* tellurium tetraiodide (space group I4_1/amd, No. 141): SCAN ΔEf -0.12 eV atom⁻¹; vs measured: TeI4 (phase not stated): formation enthalpy -42 kJ/mol, or -0.0871 eV/atom (298 K, e.m.f. of galvanic cells)
* inverse spinel cobalt gallate (space group Imma, No. 74): MS2 ΔEf -1.67 eV atom⁻¹